Calculated properties

Crystal  Symmetry  Case  Functional  Remark  Binding energy (> 0 is attractive) for (La_Hf–Mg_Hf)⁻¹ from La_Hf⁻¹ + Mg_Hf⁰ [eV]
polar orthorhombic HfO₂  Pca2₁  complex formed by a La dopant on a Hf site and a Mg dopant on a Hf site  HSE06  the host may rearrange around Mg_Hf(0)  1.03